Calculated properties

| formula | symmetry | case | functional | remark | result | measured |
|---|---|---|---|---|---|---|
| (010) orthorhombic RuTiO4 surface | Cmmm, No. 65 | 10.0-Å-thick slab | DFT (LDA) | doubtful: it includes the strain energy of another functional's geometry | surface energy per unit area 1.0 J/m2 | - |
| orthorhombic ordered Hf0.2Ti0.8N | Immm, No. 71 | - | DFT-PBE | - | DOS near E_F (about ±0.2 eV) 0.419 states/eV per atom | - |
| Ru2Al3 | - | (001) film, about 7 Å thick, with Co for the outermost Al | DFT-PBE | - | calculated E_gap 0.0 eV | - |
| (100) tetragonal Ni2ScSi2 surface | I4/mmm, No. 139 | 5.7-Å-thick slab | DFT-r2SCAN | - | DOS near E_F (about ±0.2 eV) 0.669 states/eV per atom | - |
| rhombohedral gallium phosphide (GaP) | R-3m, No. 166 | (0001) face, 6.4-Å-thick slab | PBE+D3 | - | ionization potential (IP) 4.5 eV | GaP (F-43m): ionisation energy = 5.83 eV (photothreshold) |
| (110) orthorhombic ZnCuAgPt surface | Pmm2, No. 25 | 4.5-Å-thick slab | r2SCAN+D3(BJ)-ATM+SOC | doubtful: it includes the strain energy of another functional's geometry | surface energy per unit area 1.4 J/m2 | - |
| (001) monoclinic ordered Ge0.5Si0.5O2 surface | P21, No. 4 | 21.1-Å-thick slab | DFT-PBEsol | - | average nearest-neighbor distance ⟨d_NN⟩ 1.653 Å; film thickness measured between the outermost atomic centers 20.77 Å; minimum distance between any two atoms 1.619 Å | - |
| orthorhombic Pt4Ni2Si3 | Amm2, No. 38 | - | DFT-r2SCAN | doubtful: it includes the strain energy of another functional's geometry | alloy formation enthalpy from the P-62m parent compounds Pt2Si and Ni2Si 11.40 meV atom⁻¹ | - |
| TiGeO4 | Pnc2 | Bi substituting for Ti, 1 in 4 | DFT-r2SCAN | doubtful: it includes the strain energy of another functional's geometry | substitutional energy 8.1 eV | - |
| CaMgO4 | P21/c | - | DFT-PBEsol | - | θ_D from elastic constants 543.6 K | - |
| NaCrS2 | R-3m | Cl substituting for S, under -3% of biaxial strain in the (0001) plane, 1 in 14 | WC | - | net μ_spin per cell 20.02 μB; largest on-site spin moment 2.873 μB | - |
| monoclinic lead tungstate (PbWO4) | C2/c, No. 15 | neutral W on the Pb site, periodic cell with 24 atoms | DFT-PBEsol | - | net μ_spin per cell 2 μB; largest on-site spin moment 1.302 μB | - |
| rhombohedral ordered PbS0.8Te0.2 | R-3m, No. 166 | - | PET-OMat-S (machine-learned potential) | - | bulk elastic modulus 47 GPa | - |
| α-LiH2N | - | neutral Li vacancy (4-fold site), supercell size: 32 atoms, reference: pure elements | DFT-r2SCAN | doubtful: it includes the strain energy of another functional's geometry | formation enthalpy 4.0 eV | - |
| MgZnO2 | R-3m | - | DFT-PBE | - | average volume per atom 10 Å³ per atom | - |
| tetragonal ordered Mg0.5Zn0.5Se | P-4m2, No. 115 | - | HSE06@PBE | - | calculated E_gap 2.8 eV | - |